ordered Ba<sub>0.5</sub>Ca<sub>0.5</sub>TiO<sub>3</sub> (P4/mmm), +1.6% strain along [110], no Poisson relaxation by r2SCAN meta-GGA => strain energy E<sub>s</sub> 2.968 meV/atom, uniaxial stress (tension positive) 5.328 GPa
MgY<sub>2</sub>NiAg (Cmmm), biaxially strained by +1.5% in the (100) plane by BLYP => strain energy E<sub>s</sub> 3.363 meV/atom, ⟨σ<sub>∥</sub>⟩ (tension positive) 1.513 GPa
ZnPb<sub>3</sub>O<sub>4</sub> (P4mm), +0.5% [100] uniaxial strain by PET-OMAD-S+D3(BJ) (machine-learned potential) => strain energy E<sub>s</sub> -0.002 meV/atom, uniaxial stress (tension positive) 0.027 GPa
Cd2SeTe (R3m), +2% biaxial strain in the (0001) plane by bond-order (force field) => strain energy E<sub>s</sub> 6.348 meV/atom, ⟨σ<sub>∥</sub>⟩ (tension positive) 1.601 GPa
Al<sub>3</sub>As<sub>2</sub>Sb (Imm2), biaxially strained by +2% in the (001) plane by SevenNet-l3i5 (machine-learned potential) => strain energy E<sub>s</sub> 5.076 meV/atom, ⟨σ<sub>∥</sub>⟩ (tension positive) 1.541 GPa
TiMo (Cmmm), applied [100]–[010] shear of +2.4% by PET-MAD-S 1.6 (machine-learned potential) => strain energy E<sub>s</sub> 1.542 meV/atom, stress in shear 1.283 GPa
Au<sub>2</sub>WS<sub>4</sub> (P-42m), +1.5% [110] uniaxial strain by PBE+D3(BJ) => strain energy E<sub>s</sub> 0.732 meV/atom, uniaxial stress (tension positive) 0.677 GPa
rhombohedral RbLaS2 (R-3m), (10-10) plane strained biaxially by +1.2% by DFT (PBEsol) => strain energy E<sub>s</sub> 1.979 meV/atom, ⟨σ<sub>∥</sub>⟩ (tension positive) 0.874 GPa
KNaVF<sub>6</sub> (F-43m), biaxially strained by -2% in the (001) plane by MACE-MPA-0 (machine-learned potential) => strain energy E<sub>s</sub> 2.715 meV/atom, ⟨σ<sub>∥</sub>⟩ (tension positive) -1.360 GPa
ordered In<sub>0.5</sub>Al<sub>0.5</sub>As<sub>0.25</sub>P<sub>0.25</sub>Sb<sub>0.5</sub> (Pmm2), -3% [100] uniaxial strain by PET-MAD-S 1.6 (machine-learned potential) => strain energy E<sub>s</sub> 5.687 meV/atom, uniaxial stress (tension positive) -2.146 GPa
In<sub>2</sub>PBr (Pmn2<sub>1</sub>), -1.5% [100] uniaxial strain by PBE+D3(BJ) => strain energy E<sub>s</sub> 1.201 meV/atom, uniaxial stress (tension positive) -0.890 GPa
InAlBi2 (P-4m2), +0.8% biaxial strain in the (001) plane by revPBE => strain energy E<sub>s</sub> 0.622 meV/atom, ⟨σ<sub>∥</sub>⟩ (tension positive) 0.388 GPa
Co3Pd (C2/m), -0.75% biaxial strain in the (001) plane by MACE-MPA-0 (machine-learned potential) => strain energy E<sub>s</sub> 1.570 meV/atom, ⟨σ<sub>∥</sub>⟩ (tension positive) -2.800 GPa
AgInAsCl (I2<sub>1</sub>2<sub>1</sub>2<sub>1</sub>), biaxially strained by -0.5% in the (001) plane by SevenNet-0+D3(BJ) (machine-learned potential) (remark: doubtful: it relaxed to a cell whose proportions differ from the given one's by over 8%) => strain energy E<sub>s</sub> 0.208 meV/atom, ⟨σ<sub>∥</sub>⟩ (tension positive) -0.241 GPa
ordered Sn<sub>0.5</sub>Ge<sub>0.5</sub>O<sub>2</sub> (Cmmm), +1.5% (001) biaxial strain, out-of-plane dimension fixed by MACE-MPA-0 (machine-learned potential) => strain energy E<sub>s</sub> 5.904 meV/atom, ⟨σ<sub>∥</sub>⟩ (tension positive) 5.411 GPa
ordered Ge<sub>2.5</sub>Si<sub>0.5</sub>N<sub>4</sub> (I-4), biaxially strained by -1.5% in the (001) plane by DFT (PBE) (remark: doubtful) => strain energy E<sub>s</sub> 4.105 meV/atom